Calculated properties

| Crystal | Space group | System | Functional | Remark | Formation enthalpy [eV] |
|---|---|---|---|---|---|
| La4Cu3S4O4 | Fmm2 | neutral Cu vacancy (site 2 of 2), 30-atom cell, from the pure elements | hybrid DFT (HSE06) | doubtful: it includes the strain energy of another functional's geometry | 1.7 |
| Ga8P6AsSb | Amm2 | neutral Ga vacancy (next to 1 As, 2 P and 1 Sb), 32-atom cell, from the pure elements | r²SCAN+rVV10 | - | 3.0 |
| YPdAl5 | P4/mmm | neutral Al vacancy (12-fold site), 28-atom cell, from the pure elements | MACE-MPA-0 (machine-learned potential) | - | 2.0 |
| Cu$_{7}$Zn | Fm-3m | neutral zinc monovacancy, 32-atom supercell, Cu-rich conditions | optB86b-vdW | doubtful: it includes the strain energy of another functional's geometry | 1.0 |
| FrRb$_{3}$Te$_{2}$ | P-4m2 | neutral tellurium monovacancy, 24-atom host supercell, chemical potentials taken from the elemental phases | PET-MAD-S 1.6 (machine-learned potential) | - | 4.2 |
| Zr6AuSn2 | P31m | neutral Au-on-Sn antisite, 27-atom cell, from the pure elements | rev-vdW-DF2 | doubtful: it includes the strain energy of another functional's geometry | 0.6 |
| Mg$_{3}$Cd$_{3}$Zn$_{2}$Se$_{8}$ | P-4 | neutral cadmium monovacancy (site 2 of 2), 32-atom host supercell, chemical potentials taken from the elemental phases | PET-OMat-S (machine-learned potential) | - | 3.2 |
| W$_{2}$Mo$_{3}$S$_{4}$Se$_{6}$ | Cm | neutral selenium-on-tungsten antisite (next to 2 S and 4 Se), 30-atom host supercell, chemical potentials taken from the elemental phases | rVV10 | - | 4.6 |